{"compound": "As₃SbSe₃Te₃", "space_group": "Pm", "method": "PBE+rVV10L", "remark": "doubtful: it includes the strain energy of another functional's geometry", "formation energy per atom [eV/atom]": -0.07}